At the DFT (LDA) level, a sheet of WMoS2Se2 (Cm) (2 layers) shows an electron affinity of 4.30 eV.
At the DFT-PBE level, the (100) surface of Sr2ZrSnO6 (I4/m) (11.6 Å film) shows an electron affinity of 3.22 eV.
According to PBEsol+D3(BJ), tetragonal ZnMgO₂(110) surface (P4/mmm) (d_slab = 12.7 Å) has an electron affinity of 2.83 eV.
According to HSE06@PBE, alpha-quartz germanium(IV) oxide(0001) surface (P3₂21) (d_slab = 7.6 Å) has an electron affinity of 5.08 eV.
According to DFT-PBE, a (11-20) film of MgSiAs2 (about 10 Å thick (on the ordered crystal's own axes)) has an electron affinity of 4.23 eV.
According to DFT (LDA), the (100) surface of alpha-cristobalite SiO2 (P41212) (5.0 Å film) has an electron affinity of 2.24 eV. When SiO2 (phase not stated) is measured, the electron affinity is 0.9 eV.
According to HSE06@PBE, a (110) thin film of SnHfS₄ (roughly 8 Å in thickness, corresponding to a {100} face of the cubic parent) has an electron affinity of 4.94 eV.
According to DFT-PBEsol, monoclinic scandium sesquioxide(100) surface (d_slab = 4.3 Å) has an electron affinity of 2.17 eV.
At the DFT-PBEsol level, the (001) surface plane of orthorhombic InI (indium monoiodide) (Cmcm) (d_slab = 11.7 Å) shows an electron affinity of 3.69 eV.
According to DFT-PBE, chalcopyrite CGSe(110) surface (I4̄2d) (d_slab = 8.0 Å) has an electron affinity of 4.15 eV. Measurements on CuGaSe2 (I-42d) find an electron affinity of 4 eV.
According to DFT (LDA), an ultrathin sheet of monoclinic SnZrS₄ (C2/m) (number of layers: 1) has an electron affinity of 6.45 eV.
At the HSE06@PBE level, the (010) surface of Ga2AsP (Cm) (5.9 Å film) shows an electron affinity of 4.30 eV.